Computed values

| formula | symmetry | functional | remark | energy relative to the Pbcm structure [meV/atom] |
|---|---|---|---|---|
| TlF | Cmcm | PET-MAD-S 1.6 (machine-learned potential) | doubtful: it includes the strain energy of another functional's geometry | 9.680 |